| compound | theory | longest tantalum-carbon bond length in the adsorbate [Å] | C–H bond length in the adsorbate [Å] | longest tantalum-chlorine bond length in the adsorbate [Å] |
|---|---|---|---|---|
| Ta(CH2)(CH3)2Cl2* on Si-terminated TaSi2(10-12) | rev-vdW-DF2 | 2.26 | 1.16 | 2.78 |